First-principles data

BaFePtO6 (P-31c, #163), spins alternating (0001) planes by r2SCAN → largest spin moment on one atom 2.368 μB
AuCu (Pm-3m, #221) by HSE06 → density of states within about 0.2 eV of the Fermi level 0.229 states/eV per atom, mean Fermi velocity 15.59 10⁵ m/s